Q: What does DFT (r2SCAN) give for Zn6Se5Te(10-10) surface [P31m, No. 157] (t_film = 12.1 Å)?
A: The E_surf is 0.36 J/m2.

Task: estimate the hybrid DFT (HSE06) result for a slab model of the (11-20) surface of Fe6Co (around 10 Å thick, {321} surface in the parent cubic setting, substitutional Ru on the outermost Fe sites).
Answer: N(E) within ~0.2 eV of EF 0.366 states/eV per atom, DOS spin polarization near EF -20.21 % and maximum site-projected spin moment 3.235 μB

Q: What does r2SCAN+rVV10 give for a two-dimensional crystal of 2H-WTe2 [P63/mmc, No. 194] (number of layers: 1)?
A: The cleaving energy is 0.36 J/m2.

Q: What does hybrid DFT (HSE06) give for a Se dopant on a Zn site (site 1 of 8) in ZnS [P3m1, No. 156] (1 of 24 replaced) (remark: doubtful: it includes the strain energy of another functional's geometry)?
A: The ΔE_sub is 4.12 eV.

Task: estimate the r2SCAN+D3(BJ)-ATM+SOC result for V2Ru [P-3m1, No. 164].
Answer: E_f -0.36 eV/atom

As measured, undoped BaTiO3 (tetragonal, P4mm) has a band gap of 3.2 eV (approximate).
Task: estimate the hybrid DFT (HSE06) result for an In dopant on a Ti site in BaTiO3 [Amm2, No. 38] (1 of 8 replaced).
Answer: calculated widest DOS gap near the Fermi level EF 3.745 eV, calculated energy gap between occupied and unoccupied states 0.000 eV and maximum site-projected spin moment 0.109 μB

Q: What does DFT (r2SCAN) give for Ti2Nb2C3 [P-1, No. 2]?
A: The a is 3.117 angstrom, the cell length b is 5.327 angstrom and the cell length c is 5.384 angstrom.

Q: What does DFT (PBEsol) give for ScAgZn2 [Fm-3m, No. 225]?
A: The N(E) within ~0.4 eV of EF is 0.370 states/eV per atom.

Q: What does hybrid DFT (HSE06) give for BaMg2AgSi(100) surface [I4mm, No. 107] (t_film = 6.8 Å)?
A: The work function is 3.43 eV.

Task: estimate the hybrid DFT (HSE06) result for Hf3ZrC4 [P4/mmm, No. 123] (remark: doubtful: it includes the strain energy of another functional's geometry).
Answer: E_f -1.05 eV/atom

Task: estimate the r2SCAN+rVV10 result for the (100) surface of CoPdP [P4/nmm] (3.6 Å film).
Answer: calculated band gap 0.00 eV

Q: What does r2SCAN+SOC give for a neutral Te interstitial in La3Bi2Te [P-3m1, No. 164] (24-atom host supercell)?
A: The N(E) within ~0.4 eV of EF is 0.355 states/eV per atom.